Calculated properties

Ti3F6Br2Cl4 (space group C2/m) by PW91 (remark: doubtful: it includes the strain energy of another functional's geometry) → energy of mixing from TiF2Cl2 and TiF2Br2 in the Cmmm structure -0.027 meV/atom